DFT results

We ran r²SCAN+rVV10 on SrCaI4 (P2/m) and found that its E_hull is 11 meV per atom, its cohesive energy is 3.55 eV atom⁻¹, its density is 4.12 g/cm3 and its E_form (SOC) is -1.866 eV atom⁻¹. When Cr2Pt9Au (P4/mmm) is calculated with r²SCAN, the PDOS(EF) of chromium 3d orbitals per eV per atom of Cr is 1.44, the PDOS(EF) of platinum 5d orbitals per eV per atom of Pt is 1.14 and the PDOS(EF) of gold 5d orbitals per eV per atom of Au is 0.33.